Simulation summary

| Formula | Case | Functional | Remark | Result |
|---|---|---|---|---|
| Sn substituting for Ga near the a-HfO$_{2}$/a-InGa$_{3}$Zn$_{2}$O$_{8}$ interface | 2.6 Å into the amorphous InGa3Zn2O8 from interface 1, at a site bonded to 4 O | HSE | one site in one model | net spin moment (charge state +1) 0.00 μB; length of the Sn atom's shortest bond, to O (charge state +1) 1.917 Å; intrinsic atomic orbital (IAO) charge of the Sn atom (charge state +1) 1.76 e |
| O vacancy near the interface of a-HfO$_{2}$ on ML WSe$_{2}$ | 4.6 Å into the amorphous HfO2 from interface 1, at a site bonded to 4 Hf | HSE06+D3(BJ) | one site in one model | net spin moment (charge state +1) 1 μB; shortest distance across the vacancy, Hf-Hf (charge state +1) 3.25 Å; largest Hirshfeld spin of one atom, on Hf (charge state +1) 0.24 μB |
| near-interface H interstitial at Al$_{2}$SiO$_{5}$ on GaN(0001) | 2.8 Å into the amorphous Al2SiO5 from interface 2, the N face, (000-1), of GaN against Al2SiO5, bonded to 1 O at charge +1, bonded to 1 Al at charge -1 | HSE | one site in one model; its depth differs with its charge | net spin moment (charge state -1) 0.00 μB; length of the H atom's shortest bond, to Al (charge state -1) 1.624 Å; intrinsic atomic orbital (IAO) charge of the H atom (charge state -1) -0.27 e |
| O interstitial near the SiO$_{2}$/4H-SiC(11-20) interface | 1.4 Å into the 4H-SiC from interface 1, bonded to 2 Si at charge +2, bonded to 3 Si at charge -2 | HSE | one site in one model; the defect moves or rebonds away from this site | net spin moment (charge state -1) 1 μB; length of the O atom's shortest bond, to Si (charge state -1) 1.579 Å; intrinsic atomic orbital (IAO) charge of the O atom (charge state -1) -0.94 e; largest Hirshfeld spin of one atom, on Si (charge state -1) 0.50 μB |
| interstitial O near the interface of Al2O3 on cation-terminated In0.5Ga0.5As(001) | 0.7 Å into the In0.5Ga0.5As from interface 2, the lower cation-terminated (001) face of In0.5Ga0.5As against Al2O3, bonded to 1 As + 1 In at charge +2, bonded to 1 Al + 1 Ga + 1 In at charge -2 | HSE | one site in one model | net spin moment (charge state +2) 0.00 μB; length of the O atom's shortest bond, to As (charge state +2) 1.659 Å; intrinsic atomic orbital (IAO) charge of the O atom (charge state +2) -0.70 e |
| V_O with added S near the a-Al$_{2}$O$_{3}$/a-InGaZn$_{4}$O$_{7}$ interface | 0.2 Å into the amorphous Al2O3 from interface 1 | HSE | one site in one model; the passivant doesn't stay bonded at the defect | net spin moment (charge state +6) 0.00 μB; length of the S atom's shortest bond, to O (charge state +6) 1.466 Å; intrinsic atomic orbital (IAO) charge of the S atom (charge state +6) 1.66 e |
| Mg on Hf's site near the interface of monoclinic HfO2(001) on amorphous SiO2 | 1.2 Å into the monoclinic HfO2 from interface 2, at a site bonded to 7 O | HSE | one site in one model | net spin moment (charge state +2) 0.00 μB; length of the Mg atom's shortest bond, to O (charge state +2) 1.997 Å; intrinsic atomic orbital (IAO) charge of the Mg atom (charge state +2) 1.65 e |
| O vacancy with added H near the interface of SiO$_{2}$ on Si$_{0.5}$Ge$_{0.5}$(001) strained to Si | 0.3 Å into the Si0.5Ge0.5 from interface 1 | HSE | one site in one model | net spin moment (charge state +1) 0.00 μB; length of the H atom's shortest bond, to Si (charge state +1) 1.672 Å; intrinsic atomic orbital (IAO) charge of the H atom (charge state +1) -0.16 e |
| one Ne atom on free-standing monolayer 1H-MoS2 with a vacancy of one Mo and all its six S neighbours | in its physisorption well | HSE06-D3(BJ) on r2SCAN+rVV10 geometries | - | net spin moment 6 μB; size of the largest atomic moment that opposes the main one (in its PAW sphere) 0.20 μB; size of the largest atomic moment (in its PAW sphere) 1.12 μB; calculated gap between the filled and empty levels at Γ (in a periodic sheet of 74 atoms) 0.69 eV |
| an O vacancy with added H near the interface of amorphous La2O3 on amorphous SiO2 | 2.4 Å into the amorphous La2O3 from interface 1 | HSE | one site in one model | net spin moment (charge state 0) 1 μB; length of the H atom's shortest bond, to La (charge state 0) 2.587 Å; intrinsic atomic orbital (IAO) charge of the H atom (charge state 0) -0.37 e; largest Hirshfeld spin of one atom, on La (charge state 0) 0.19 μB |
| Si substituting for Al near the a-Al$_{2}$O$_{3}$/a-InGa$_{3}$Zn$_{2}$O$_{8}$ interface | 0.3 Å into the amorphous Al2O3 from interface 2, at a site bonded to 4 O | HSE | one site in one model | net spin moment (charge state +1) 0.00 μB; length of the Si atom's shortest bond, to O (charge state +1) 1.600 Å; intrinsic atomic orbital (IAO) charge of the Si atom (charge state +1) 1.77 e |
| In substitutional at the S site of freestanding single-layer 1T-HfS$_{2}$ | - | HSE | such sites, shapes and spins missed their lab check | net spin moment (charge +2) 1 μB; distance from the In atom to its nearest neighbour, S (charge +2) 3.09 Å; Bader charge of the In atom (charge +2) 0.55 e; net spin moment (charge +1) 0.0 μB; distance from the In atom to its nearest neighbour, Hf (charge +1) 3.63 Å; Bader charge of the In atom (charge +1) 0.45 e |
| O vacancy with added H near the interface of amorphous Al$_{2}$O$_{3}$ on SnO(001) | 2.7 Å into the SnO from interface 1 | HSE06+D3(BJ) | one site in one model; the passivant doesn't stay bonded at the defect; its depth differs with its charge | net spin moment (charge state +3) 0.00 μB; length of the H atom's shortest bond, to O (charge state +3) 0.976 Å; intrinsic atomic orbital (IAO) charge of the H atom (charge state +3) 0.34 e |
| an Al vacancy near the interface of pseudomorphic Al0.25Ga0.75N on GaN(0001) | 6.1 Å into the Al0.25Ga0.75N from interface 2, the N face, (000-1), of GaN against Al0.25Ga0.75N, at a site bonded to 4 N | HSE | one site in one model | net spin moment (charge state -1) 2 μB; shortest distance across the vacancy, N-N (charge state -1) 3.42 Å; largest Hirshfeld spin of one atom, on N (charge state -1) 0.74 μB |
| O vacancy in the interface region of SiO$_{2}$ on relaxed Si$_{0.25}$Ge$_{0.75}$(001) | 2.9 Å into the amorphous SiO2 from interface 2, at a site bonded to 2 Si | HSE | one site in one model | net spin moment (charge state 0) 0.00 μB; shortest distance across the vacancy, Si-Si (charge state 0) 2.38 Å |
| single Si atom interacting with a perfect free-standing monolayer of 1H-WS$_{2}$ | where it lands | rev-vdW-DF2 on r2SCAN+rVV10 geometries | - | net spin moment 2 μB |